Calculations on the reaction Ru(PhEt)(chd)(g) + 8 NH3(g) → Ru(s) + C6H6(g) + 8 HCN(g) + 14 H2(g) (PhEt: ethylbenzene, chd: 1,3-cyclohexadiene) with rev-vdW-DF2 (remark: this method missed its lab check, putting depositions too far uphill) yield an electronic reaction energy of 17.20 eV, a reaction free energy with each gas at 1 bar (200 °C) of 4.89 eV, a reaction free energy with each gas at 1 bar (300 °C) of 3.00 eV and a reaction free energy with each gas at 1 bar (400 °C) of 1.08 eV.
With optB88-vdW//rev-vdW-DF2, we obtain for the reaction 2 MoOCl3(g) + 2/3 B2H6(g) → Mo(s) + MoO2Cl2(g) + 4/3 BCl3(g) + 2 H2(g) (remark: this method missed its lab check, putting depositions too far uphill) an electronic reaction energy of -1.28 eV, a reaction free energy with each gas at 1 bar (200 °C) of -2.06 eV, a reaction free energy with each gas at 1 bar (300 °C) of -2.17 eV and a reaction free energy with each gas at 1 bar (400 °C) of -2.29 eV.
With rev-vdW-DF2, we obtain for the reaction Rh(hfac)(CO)2(g) + 5/2 chd(g) → Rh(s) + 5/2 C6H6(g) + 2 CF3CHO(g) + 2 CO(g) + CH4(g) (chd: 1,3-cyclohexadiene, hfac: hexafluoroacetylacetonate) (remark: this method missed its lab check, putting depositions too far uphill) an electronic reaction energy of 0.54 eV, a reaction free energy with each gas at 1 bar (200 °C) of -2.69 eV, a reaction free energy with each gas at 1 bar (300 °C) of -3.29 eV and a reaction free energy with each gas at 1 bar (400 °C) of -3.89 eV.